Relaxed structures from a DFT study of these cases:
- an O vacancy with added F near the interface of nitrided SiO2 on the polar faces of 4H-SiC
- an O vacancy near the interface of nitrided SiO2 on the polar faces of 4H-SiC

They can include metastable forms and reference structures, such as a clean host or a free molecule. Learned potentials proposed many of the starting structures, and made any amorphous part.

A periodic cell (C83FH3N13O61Si122, charge +1), relaxed in r2SCAN:
283
Lattice="11.0972 0 0 -0.4268 11.089 0 -0.4669 -0.38 26.8402" pbc="T T T"
C 7.996 0.708 0.541
C 2.034 2.054 0.713
C 3.315 7.285 0.707
C 0.254 7.947 0.684
C 10.141 2.945 0.789
N 5.017 1.38 0.92
C 1.235 5.055 0.86
N 8.401 8.802 0.873
N 5.421 9.568 0.881
N 2.467 10.254 0.945
N 10.56 10.978 0.892
N 7.11 3.619 0.954
N 4.205 4.287 0.96
N 9.275 5.833 0.994
C 6.334 6.575 0.99
Si 9.74 1.141 1.301
Si 6.693 1.905 1.342
Si 8.088 7.096 1.333
Si 5.039 7.88 1.325
Si 2.02 8.562 1.342
Si 10.077 9.298 1.279
Si 7.122 10.022 1.252
Si 1.59 0.327 1.364
Si 3.765 2.586 1.352
Si 0.776 3.329 1.421
Si 8.796 4.138 1.423
Si 5.853 4.781 1.382
Si 2.961 5.513 1.429
Si 4.15 10.767 1.366
Si -0.128 6.253 1.462
C 9.694 1.137 3.206
C 6.72 1.863 3.233
C 3.719 2.596 3.25
C 2.004 8.502 3.234
C 10.14 9.241 3.196
C 7.141 10.033 3.18
C 1.587 0.38 3.251
C 0.755 3.336 3.288
C 8.842 4.092 3.288
C 5.864 4.841 3.29
C 2.892 5.566 3.293
C -0.106 6.288 3.311
C 7.975 7.056 3.263
C 4.99 7.791 3.25
C 4.151 10.742 3.252
Si 8.85 10.492 3.84
Si 6.286 0.147 3.876
Si 3.294 0.876 3.892
Si 0.309 1.607 3.883
Si 8.418 2.356 3.882
Si 5.43 3.087 3.884
Si 2.461 3.83 3.911
Si 10.558 4.561 3.918
Si 7.566 5.328 3.908
Si 4.587 6.067 3.911
Si 1.603 6.791 3.909
Si 9.712 7.544 3.886
Si 6.709 8.308 3.862
Si 3.706 9.026 3.884
Si 0.731 9.743 3.874
C 8.844 10.483 5.746
C 6.284 0.142 5.776
C 3.297 0.878 5.784
C 0.307 1.609 5.773
C 8.42 2.354 5.775
C 5.438 3.1 5.777
C 2.453 3.837 5.793
C 10.555 4.57 5.795
C 7.563 5.327 5.793
C 4.586 6.065 5.796
C 1.594 6.794 5.796
C 9.69 7.538 5.777
C 6.704 8.286 5.77
C 3.715 9.011 5.785
C 0.733 9.738 5.77
Si 1.587 0.373 6.397
Si 9.697 1.113 6.389
Si 6.716 1.864 6.41
Si 3.731 2.604 6.408
Si 0.742 3.336 6.405
Si 8.841 4.084 6.401
Si 5.858 4.825 6.419
Si 2.879 5.564 6.416
Si -0.121 6.302 6.404
Si 7.985 7.051 6.414
Si 4.999 7.789 6.418
Si 2.01 8.516 6.427
Si 10.122 9.263 6.405
Si 7.137 10.005 6.403
Si 4.148 10.737 6.416
C 1.588 0.368 8.276
C 9.694 1.108 8.268
C 6.71 1.868 8.299
C 3.738 2.608 8.286
C 0.74 3.341 8.285
C 8.831 4.093 8.273
C 5.853 4.825 8.306
C 2.882 5.566 8.293
C -0.131 6.314 8.281
C 7.985 7.048 8.305
C 4.997 7.781 8.308
C 2.009 8.515 8.321
C 10.122 9.262 8.299
C 7.132 9.998 8.296
C 4.144 10.732 8.31
Si -0.113 -0.103 8.934
Si 7.99 0.632 8.932
Si 5.002 1.37 8.94
Si 2.039 2.082 8.888
Si 10.098 2.84 8.866
Si 7.136 3.595 8.935
Si 4.149 4.331 8.949
Si 1.168 5.098 8.891
Si 9.272 5.807 8.933
Si 6.277 6.55 8.945
Si 8.416 8.775 8.939
Si 5.425 9.499 8.947
Si 3.292 7.283 8.96
Si 0.295 8.025 8.953
Si 2.434 10.239 8.957
C 2.046 2.073 10.748
C 10.086 2.841 10.715
C -0.109 -0.093 10.838
C 7.989 0.638 10.828
C 4.994 1.371 10.833
C 7.139 3.602 10.829
C 1.165 5.113 10.752
C 9.272 5.806 10.834
C 6.276 6.55 10.839
C 8.416 8.783 10.832
C 5.415 9.489 10.846
C 4.148 4.334 10.855
C 3.281 7.276 10.864
C 0.28 8.022 10.86
C 2.424 10.234 10.866
Si 0.732 3.34 11.156
Si 9.709 1.149 11.442
Si 6.701 1.878 11.447
Si 8.865 4.07 11.446
Si 7.99 7.053 11.444
Si 1.589 0.399 11.508
Si 3.705 2.606 11.468
Si 5.865 4.827 11.485
Si 2.846 5.547 11.498
Si -0.122 6.283 11.498
Si 4.987 7.757 11.501
Si 1.984 8.501 11.495
Si 10.118 9.285 11.484
Si 7.121 10.004 11.459
Si 4.141 10.731 11.468
C 0.734 3.335 12.881
C 9.725 1.175 13.338
C 6.685 1.888 13.313
C 7.997 7.063 13.307
C 7.112 10.013 13.344
C 3.689 2.616 13.373
C 8.9 4.055 13.365
C 5.904 4.836 13.395
C 2.826 5.508 13.435
C -0.13 6.258 13.449
C 4.968 7.727 13.421
C 1.966 8.49 13.378
C 10.112 9.316 13.392
C 4.137 10.716 13.355
C 1.59 0.42 13.495
Si 0.358 1.843 13.906
Si 8.405 2.362 13.937
Si 2.214 3.741 13.898
Si -0.375 4.389 13.913
Si 7.659 5.337 13.935
Si 3.682 8.988 13.94
Si 6.257 0.163 13.952
Si 3.333 0.891 14.01
Si 5.424 3.132 13.998
Si 9.672 7.589 13.974
Si 6.698 8.269 13.981
Si 8.805 10.558 13.954
Si 4.554 5.967 14.069
Si 1.565 6.737 14.094
Si 0.716 9.747 14.084
C 0.736 3.302 15.201
O 7.937 5.463 15.549
H 6.709 8.266 15.461
O 3.638 0.971 15.631
O 8.39 2.191 15.575
O 3.481 8.948 15.562
O 8.558 10.74 15.589
N 6.304 0.408 15.693
O 4.563 5.682 15.708
N 9.489 7.786 15.685
N 5.381 3.105 15.757
N 0.73 9.43 15.831
N 1.627 6.797 15.869
Si 7.925 0.753 16.207
Si 5.059 1.462 16.294
H 0.721 3.276 16.29
Si 2.13 8.438 16.307
Si 8.975 6.325 16.448
Si 5.018 4.494 16.748
O 10.351 5.447 16.689
Si -0.632 8.785 16.718
Si 0.601 6.257 17.184
O 6.125 5.158 17.744
O 0.019 7.684 17.733
O 7.914 0.859 17.787
O 3.907 3.92 17.826
O 8.227 6.751 17.786
O 2.592 8.401 17.832
O 4.899 1.501 17.906
O 9.757 9.698 17.852
O 1.132 5.648 18.612
Si 6.875 6.336 18.561
Si 3.985 2.574 18.741
O 5.952 7.662 18.704
O 0.259 0.659 18.869
O 2.504 1.977 18.967
Si 7.606 0.376 19.29
O 6.016 10.329 19.333
Si 9.996 10.47 19.25
Si 2.457 8.841 19.367
O 2.052 10.406 19.359
Si 1.716 0.73 19.582
O 8.983 -0.251 19.82
Si 5.523 8.825 19.751
O 7.433 5.817 19.984
Si 0.67 6.364 20.034
O 3.934 8.771 20.008
O 1.413 7.828 20.099
O 7.388 1.726 20.15
O 4.641 2.773 20.192
O 10.131 6.195 20.176
O -0.389 9.801 20.587
Si 8.789 5.505 20.813
O 8.887 3.874 20.928
O 6.217 8.429 21.149
O 1.447 0.836 21.193
Si 7.881 2.678 21.377
O 1.216 5.632 21.378
Si 5.098 2.534 21.713
Si 0.224 10.654 21.848
O 6.497 3.331 21.953
O 5.447 0.994 22.119
O 7.655 10.308 22.217
O 8.562 6.097 22.3
F 4.671 5.777 22.363
O 8.609 1.771 22.511
Si 6.594 9.143 22.527
O 3.883 2.938 22.687
O 10.551 0.047 22.802
O 1.27 9.869 22.817
Si 8.985 0.279 23.019
Si 1.298 5.731 22.978
O 5.314 9.775 23.278
Si 5.285 0.207 23.524
O 1.787 4.296 23.511
O 2.332 6.862 23.488
O 7.205 8.044 23.497
Si 7.785 6.565 23.617
O -0.089 6.096 23.714
O 3.727 0.207 23.88
Si 5.04 5.755 23.904
Si 3.13 3.545 23.965
O 6.613 5.528 24.033
Si 2.059 10.32 24.165
O 8.642 -0.009 24.597
O 4.202 4.576 24.628
O 4.631 7.179 24.577
O 6.15 0.859 24.758
Si 3.047 7.486 24.782
O 8.745 6.662 24.893
O 2.65 9.026 24.926
O 1.516 0.073 25.149
O 2.631 2.481 25.067
Si 10.199 6.053 25.105
O -0.058 2.126 25.206
O 8.273 2.366 25.344
Si 7.606 0.863 25.497
O 9.987 4.469 25.454
Si 1.412 1.603 25.678
Si 9.74 2.905 25.805
O 2.632 6.693 26.142
O -0.158 7.117 26.128
H 0.82 4.674 26.61

A periodic cell (C83FH3N13O61Si122, charge -1), relaxed in r2SCAN:
283
Lattice="11.0972 0 0 -0.4268 11.089 0 -0.4669 -0.38 26.8402" pbc="T T T"
C 7.974 0.716 0.529
C 6.264 6.504 0.575
C 1.997 2.04 0.75
C 3.269 7.292 0.703
C 0.221 7.947 0.702
C 10.121 2.953 0.772
N 8.346 8.782 0.849
N 4.983 1.37 0.927
N 7.075 3.608 0.942
C 1.192 5.049 0.861
N 5.39 9.557 0.87
N 10.524 10.965 0.889
N 4.157 4.27 1.007
N 9.222 5.817 0.97
N 2.43 10.241 0.951
Si 7.087 10.016 1.227
Si 9.713 1.141 1.284
Si 6.663 1.899 1.329
Si 7.979 7.054 1.282
Si 5.015 7.833 1.263
Si 10.026 9.279 1.27
Si 1.554 0.314 1.366
Si 3.73 2.577 1.371
Si 0.745 3.324 1.427
Si 8.761 4.129 1.405
Si 5.817 4.791 1.367
Si 2.92 5.51 1.423
Si 1.983 8.548 1.358
Si 4.122 10.749 1.356
Si -0.184 6.245 1.451
C 9.669 1.136 3.199
C 6.692 1.859 3.228
C 7.938 7.049 3.204
C 4.971 7.774 3.187
C 1.976 8.495 3.247
C 10.103 9.233 3.192
C 7.114 10.03 3.168
C 4.124 10.73 3.248
C 1.556 0.367 3.257
C 3.693 2.583 3.267
C 0.725 3.331 3.295
C 8.811 4.086 3.279
C 5.837 4.837 3.257
C 2.857 5.563 3.293
C -0.146 6.28 3.305
Si 6.68 8.293 3.83
Si 8.82 10.486 3.826
Si 6.26 0.14 3.863
Si 3.268 0.862 3.892
Si 0.282 1.6 3.88
Si 8.39 2.352 3.872
Si 5.41 3.095 3.875
Si 2.435 3.826 3.909
Si 10.525 4.556 3.912
Si 7.532 5.331 3.886
Si 4.565 6.063 3.886
Si 1.566 6.783 3.904
Si 9.652 7.53 3.864
Si 3.695 9.003 3.862
Si 0.698 9.731 3.872
C 8.82 10.478 5.741
C 6.261 0.136 5.771
C 3.274 0.868 5.788
C 0.284 1.603 5.775
C 8.396 2.349 5.771
C 5.418 3.095 5.773
C 2.431 3.831 5.795
C 10.53 4.565 5.794
C 7.54 5.323 5.779
C 4.563 6.059 5.781
C 1.567 6.786 5.795
C 9.662 7.531 5.766
C 6.68 8.279 5.751
C 3.696 9 5.772
C 0.707 9.73 5.772
Si 1.564 0.365 6.394
Si 9.673 1.107 6.384
Si 6.691 1.859 6.402
Si 3.714 2.598 6.402
Si 0.719 3.332 6.402
Si 8.814 4.083 6.393
Si 5.837 4.823 6.407
Si 2.86 5.56 6.408
Si -0.15 6.301 6.397
Si 7.96 7.046 6.401
Si 4.981 7.78 6.405
Si 1.991 8.508 6.416
Si 10.097 9.251 6.396
Si 7.113 9.995 6.39
Si 4.127 10.725 6.407
C 1.571 0.362 8.277
C 9.675 1.102 8.267
C 6.692 1.86 8.297
C 3.721 2.601 8.286
C 0.723 3.335 8.286
C 8.812 4.087 8.271
C 5.835 4.82 8.302
C 2.865 5.56 8.291
C -0.149 6.307 8.28
C 7.967 7.042 8.301
C 4.981 7.774 8.303
C 1.993 8.508 8.318
C 10.104 9.255 8.296
C 7.113 9.99 8.291
C 4.127 10.724 8.307
Si -0.13 -0.11 8.928
Si 7.972 0.626 8.926
Si 4.985 1.364 8.936
Si 2.022 2.077 8.886
Si 10.08 2.836 8.862
Si 7.117 3.591 8.93
Si 4.132 4.325 8.945
Si 1.15 5.094 8.888
Si 9.254 5.803 8.927
Si 6.26 6.544 8.94
Si 0.279 8.019 8.947
Si 8.398 8.768 8.933
Si 5.408 9.491 8.942
Si 3.276 7.277 8.955
Si 2.417 10.232 8.953
C 2.035 2.066 10.749
C 10.076 2.835 10.713
C -0.119 -0.101 10.837
C 7.977 0.631 10.826
C 4.982 1.363 10.834
C 7.127 3.595 10.828
C 1.156 5.106 10.754
C 9.262 5.799 10.834
C 6.266 6.543 10.84
C 8.405 8.777 10.831
C 5.404 9.481 10.845
C 4.137 4.327 10.859
C 3.271 7.268 10.866
C 0.27 8.015 10.86
C 2.414 10.225 10.868
Si 0.723 3.333 11.156
Si 9.699 1.141 11.435
Si 6.689 1.871 11.444
Si 8.855 4.062 11.441
Si 7.981 7.046 11.443
Si 1.581 0.392 11.506
Si 3.696 2.598 11.469
Si 5.857 4.82 11.486
Si 2.837 5.539 11.502
Si -0.13 6.275 11.496
Si 4.977 7.748 11.501
Si 1.975 8.491 11.496
Si 10.109 9.277 11.479
Si 7.11 9.997 11.456
Si 4.131 10.723 11.468
C 0.728 3.327 12.882
C 9.719 1.168 13.332
C 6.676 1.882 13.312
C 7.993 7.058 13.309
C 7.103 10.008 13.342
C 3.683 2.609 13.379
C 8.894 4.048 13.361
C 5.901 4.831 13.402
C 2.82 5.501 13.448
C 4.962 7.719 13.425
C 1.96 8.48 13.383
C 10.108 9.309 13.39
C 4.13 10.708 13.36
C 1.587 0.414 13.501
C -0.135 6.251 13.456
Si 0.351 1.835 13.905
Si 8.399 2.354 13.929
Si 2.206 3.732 13.903
Si -0.382 4.38 13.912
Si 7.661 5.331 13.939
Si 3.676 8.98 13.944
Si 8.8 10.55 13.946
Si 6.249 0.16 13.958
Si 3.332 0.887 14.022
Si 5.419 3.127 14.008
Si 9.67 7.585 13.978
Si 6.693 8.264 13.98
Si 4.552 5.958 14.083
Si 1.559 6.727 14.113
Si 0.713 9.74 14.086
C 0.724 3.293 15.204
O 7.967 5.459 15.55
H 6.707 8.261 15.46
O 3.644 0.971 15.642
O 8.391 2.182 15.566
O 3.48 8.938 15.567
O 8.557 10.73 15.579
N 6.301 0.409 15.697
O 4.574 5.676 15.724
N 9.503 7.786 15.69
N 5.384 3.106 15.764
N 0.735 9.427 15.832
N 1.624 6.791 15.895
Si 7.927 0.744 16.202
Si 5.06 1.47 16.321
H 0.709 3.266 16.293
Si 2.13 8.434 16.32
Si 8.995 6.325 16.458
O 10.367 5.449 16.721
Si -0.625 8.792 16.731
Si 5.04 4.493 16.778
Si 0.606 6.264 17.237
O 6.175 5.161 17.74
O 7.949 0.843 17.773
O 8.251 6.77 17.787
O 0.018 7.696 17.752
O 2.586 8.407 17.844
O 4.93 1.521 17.929
O 3.955 3.926 17.87
O 9.791 9.725 17.861
Si 6.922 6.323 18.59
O 1.119 5.667 18.676
O 5.992 7.646 18.726
Si 4.041 2.589 18.831
O 0.289 0.677 18.889
O 2.538 1.988 18.958
Si 7.633 0.393 19.288
O 6.045 10.339 19.311
Si 10.025 10.49 19.274
Si 2.479 8.855 19.384
O 2.073 10.417 19.368
Si 1.754 0.754 19.597
Si 5.561 8.836 19.75
O 9 -0.26 19.82
O 7.531 5.782 19.977
O 3.968 8.779 19.988
O 7.476 1.77 20.097
Si 0.728 6.367 20.14
O 1.438 7.851 20.129
O 4.644 2.73 20.281
O 10.197 6.209 20.374
O -0.359 9.834 20.616
O 9.055 3.83 20.914
Si 8.826 5.447 20.899
O 6.26 8.459 21.138
O 1.484 0.862 21.204
Si 7.977 2.666 21.362
O 1.397 5.662 21.442
F 4.622 4.628 21.714
Si 5.152 3.047 21.848
O 6.742 3.496 21.944
Si 0.282 10.677 21.878
O 5.581 1.321 22.092
O 7.87 10.149 22.254
O 8.409 5.948 22.386
O 8.674 1.692 22.465
Si 6.624 9.167 22.528
O 1.344 9.888 22.822
O 10.645 0.063 22.875
Si 9.062 0.234 23.037
Si 1.604 5.807 23.037
O 5.403 9.999 23.147
O 4.347 2.917 23.313
Si 5.345 0.452 23.402
O 2.62 6.998 23.466
O 7.03 7.98 23.509
O 2.2 4.447 23.628
Si 7.744 6.568 23.71
O 3.781 0.301 23.756
O 0.187 6.104 23.773
Si 2.163 10.408 24.136
Si 3.446 3.714 24.34
O 8.654 0.004 24.609
O 6.716 5.626 24.551
O 8.948 6.878 24.725
O 6.159 0.93 24.771
Si 3.169 7.592 24.86
O 2.76 9.14 24.938
O 4.761 7.345 25.043
O 1.62 0.187 25.111
Si 10.305 6.115 25.051
O 0.001 2.224 25.215
O 4.366 4.732 25.232
O 8.311 2.394 25.312
O 2.694 2.647 25.314
O 9.952 4.543 25.4
Si 7.609 0.902 25.477
Si 5.441 5.924 25.498
Si 1.464 1.683 25.713
Si 9.76 2.966 25.782
O 2.52 6.772 26.122
O -0.134 7.136 26.156
H 0.781 4.663 26.611

A periodic cell (C83FH3N13O61Si122, charge -1), relaxed in r2SCAN:
283
Lattice="11.0972 0 0 -0.4268 11.089 0 -0.4669 -0.38 26.8402" pbc="T T T"
C 7.986 0.713 0.53
C 6.269 6.498 0.567
C 2.035 2.067 0.707
C 3.275 7.284 0.71
C 0.23 7.949 0.693
C 10.138 2.949 0.765
N 8.357 8.783 0.846
N 5.001 1.369 0.926
N 7.09 3.605 0.943
C 1.203 5.057 0.856
N 5.403 9.554 0.864
N 2.445 10.244 0.946
N 10.538 10.969 0.88
N 4.164 4.272 1.033
N 9.233 5.817 0.969
Si 7.097 10.01 1.227
Si 1.576 0.334 1.329
Si 9.732 1.142 1.28
Si 6.675 1.901 1.33
Si 7.985 7.05 1.27
Si 5.026 7.824 1.253
Si 10.038 9.283 1.263
Si 3.745 2.583 1.362
Si 0.77 3.326 1.408
Si 8.776 4.127 1.398
Si 5.825 4.79 1.361
Si 2.929 5.506 1.429
Si -0.172 6.247 1.445
Si 1.994 8.55 1.352
Si 4.135 10.749 1.351
C 1.569 0.375 3.237
C 9.68 1.135 3.196
C 6.704 1.857 3.229
C 7.948 7.048 3.199
C 4.981 7.772 3.183
C 1.985 8.497 3.243
C 10.113 9.234 3.187
C 7.123 10.029 3.167
C 4.135 10.728 3.246
C 3.706 2.58 3.266
C 0.739 3.331 3.284
C 8.824 4.084 3.275
C 5.85 4.835 3.257
C 2.865 5.562 3.3
C -0.136 6.282 3.301
Si 6.688 8.29 3.825
Si 8.83 10.486 3.822
Si 6.27 0.139 3.861
Si 3.278 0.863 3.884
Si 0.295 1.602 3.87
Si 8.401 2.352 3.869
Si 5.42 3.095 3.873
Si 2.446 3.823 3.906
Si 10.538 4.555 3.904
Si 7.543 5.329 3.881
Si 4.576 6.06 3.883
Si 1.575 6.784 3.901
Si 9.661 7.53 3.858
Si 3.705 9.001 3.856
Si 0.709 9.737 3.859
C 8.828 10.477 5.739
C 6.268 0.134 5.772
C 3.281 0.865 5.785
C 0.293 1.602 5.771
C 8.405 2.347 5.771
C 5.426 3.093 5.774
C 2.438 3.828 5.795
C 10.539 4.563 5.791
C 7.549 5.322 5.779
C 4.572 6.058 5.782
C 1.574 6.786 5.796
C 9.67 7.53 5.764
C 6.688 8.277 5.75
C 3.704 8.998 5.771
C 0.715 9.732 5.766
Si 1.572 0.365 6.39
Si 9.682 1.106 6.38
Si 6.699 1.857 6.4
Si 3.721 2.595 6.399
Si 0.727 3.33 6.398
Si 8.823 4.081 6.389
Si 5.845 4.821 6.405
Si 2.867 5.558 6.405
Si -0.143 6.3 6.394
Si 7.967 7.044 6.397
Si 4.988 7.778 6.403
Si 1.998 8.509 6.411
Si 10.104 9.251 6.391
Si 7.121 9.993 6.388
Si 4.134 10.723 6.403
C 1.576 0.359 8.277
C 9.681 1.099 8.267
C 6.697 1.858 8.299
C 3.726 2.598 8.287
C 0.728 3.332 8.287
C 8.818 4.084 8.271
C 5.841 4.817 8.304
C 2.87 5.558 8.292
C -0.144 6.304 8.28
C 7.972 7.039 8.302
C 4.986 7.771 8.305
C 1.998 8.506 8.318
C 10.109 9.253 8.296
C 7.118 9.988 8.293
C 4.132 10.721 8.309
Si -0.125 -0.112 8.927
Si 7.977 0.623 8.925
Si 4.99 1.361 8.936
Si 2.027 2.074 8.885
Si 10.085 2.833 8.861
Si 7.122 3.588 8.93
Si 4.137 4.322 8.944
Si 1.155 5.091 8.887
Si 9.258 5.8 8.925
Si 6.265 6.541 8.939
Si 0.283 8.016 8.945
Si 8.403 8.766 8.932
Si 5.412 9.489 8.941
Si 3.281 7.274 8.953
Si 2.422 10.229 8.952
C 10.079 2.831 10.716
C -0.116 -0.104 10.839
C 7.979 0.627 10.829
C 4.985 1.359 10.838
C 2.038 2.062 10.752
C 7.129 3.591 10.832
C 1.158 5.102 10.756
C 9.264 5.796 10.835
C 6.268 6.538 10.843
C 8.407 8.773 10.833
C 5.406 9.477 10.85
C 4.139 4.322 10.862
C 3.272 7.264 10.868
C 0.272 8.011 10.861
C 2.417 10.222 10.871
Si 0.725 3.329 11.157
Si 9.701 1.137 11.435
Si 6.691 1.867 11.447
Si 8.857 4.059 11.441
Si 7.983 7.042 11.443
Si 1.583 0.387 11.507
Si 3.698 2.593 11.471
Si 5.858 4.816 11.487
Si 2.839 5.535 11.501
Si -0.129 6.271 11.495
Si 4.979 7.744 11.501
Si 1.976 8.487 11.497
Si 10.112 9.273 11.48
Si 7.112 9.994 11.457
Si 4.133 10.719 11.471
C 0.728 3.322 12.884
C 9.719 1.164 13.335
C 6.676 1.877 13.32
C 7.992 7.053 13.312
C 7.103 10.004 13.347
C 3.683 2.603 13.387
C 8.893 4.044 13.366
C 5.899 4.825 13.409
C 4.961 7.714 13.43
C 1.959 8.474 13.388
C 10.108 9.303 13.394
C 4.13 10.703 13.368
C 1.587 0.408 13.508
C 2.821 5.496 13.452
C -0.138 6.246 13.458
Si 0.351 1.831 13.907
Si 8.4 2.35 13.932
Si 2.206 3.727 13.905
Si -0.382 4.375 13.912
Si 7.658 5.327 13.941
Si 3.675 8.973 13.949
Si 8.801 10.545 13.947
Si 6.249 0.154 13.963
Si 3.331 0.881 14.03
Si 5.417 3.121 14.013
Si 9.668 7.58 13.981
Si 6.692 8.259 13.982
Si 4.551 5.953 14.087
Si 1.555 6.719 14.112
Si 0.712 9.734 14.09
C 0.724 3.29 15.206
H 6.706 8.257 15.463
O 8.392 2.179 15.572
O 7.95 5.457 15.557
O 3.475 8.926 15.574
O 8.56 10.725 15.583
N 6.301 0.405 15.71
O 3.644 0.964 15.656
O 4.573 5.67 15.734
N 9.493 7.78 15.697
N 5.376 3.099 15.778
N 0.73 9.417 15.839
N 1.613 6.777 15.897
Si 7.931 0.739 16.202
Si 5.06 1.462 16.332
H 0.706 3.264 16.295
Si 2.123 8.417 16.319
Si 8.983 6.319 16.462
O 10.352 5.439 16.724
Si -0.631 8.784 16.735
Si 5.035 4.486 16.783
Si 0.593 6.252 17.239
O 7.958 0.832 17.777
O 6.167 5.136 17.763
O 8.242 6.75 17.802
O 0.005 7.684 17.757
O 2.578 8.371 17.845
O 3.945 3.925 17.891
O 9.787 9.717 17.872
O 4.926 1.524 17.951
Si 6.909 6.313 18.599
O 1.097 5.647 18.68
O 5.958 7.623 18.718
Si 4.011 2.583 18.827
O 0.257 0.677 18.92
O 2.526 1.963 18.977
Si 7.613 0.35 19.273
O 6.02 10.307 19.273
O 2.039 10.392 19.337
Si 10.008 10.472 19.291
Si 2.447 8.828 19.379
Si 1.731 0.725 19.607
Si 5.526 8.815 19.737
O 8.548 10.803 19.835
O 7.492 5.802 20.011
O 3.936 8.769 19.989
O 7.392 1.714 20.1
Si 0.704 6.338 20.149
O 1.407 7.828 20.128
O 4.578 2.788 20.317
O 10.166 6.163 20.375
O -0.372 9.815 20.626
O 8.943 3.795 20.894
Si 8.794 5.426 20.914
O 6.223 8.449 21.126
O 1.501 0.818 21.217
Si 7.908 2.622 21.353
O 1.368 5.639 21.45
Si 5.149 2.552 21.829
O 6.572 3.342 21.93
Si 0.269 10.652 21.898
O 5.565 0.979 22.073
O 7.798 10.13 22.275
O 8.406 5.837 22.428
O 8.596 1.662 22.462
Si 6.611 9.077 22.544
O 10.601 0.068 22.839
O 1.3 9.864 22.867
Si 9.023 0.208 23.04
O 4.132 2.79 23.031
F 4.158 5.122 23.04
Si 1.497 5.811 23.065
O 5.385 9.797 23.289
Si 5.34 0.235 23.499
O 2.445 7.057 23.494
O 7.047 7.874 23.465
O 0.041 6.159 23.703
Si 7.734 6.474 23.748
O 3.781 0.203 23.799
O 1.969 4.454 23.761
Si 3.5 3.903 24.081
Si 2.119 10.364 24.196
O 8.66 -0.029 24.616
O 6.704 5.538 24.563
O 6.189 0.888 24.742
O 8.885 6.847 24.797
Si 3.12 7.549 24.864
O 4.71 7.248 24.999
O 2.73 9.106 25.002
O 1.612 0.207 25.125
O 2.775 2.667 25.135
Si 10.274 6.116 25.059
O 0.035 2.244 25.197
O 8.338 2.368 25.3
O 4.424 4.557 25.333
O 9.953 4.539 25.404
Si 7.635 0.884 25.493
Si 5.404 5.835 25.484
Si 1.558 1.769 25.632
Si 9.791 2.955 25.773
O 2.507 6.723 26.14
O -0.135 7.145 26.141
H 0.809 4.676 26.607
